{"formula": "gaseous H2SO4", "case": "name: sulfuric acid", "xc": "ωB97X-D3(BJ)", "charge on each OH unit by Hirshfeld partitioning [e]": 0.02, "net Hirshfeld charge on the S atom [e]": 0.57, "Hirshfeld charge on each O atom that bears no H [e]": -0.30}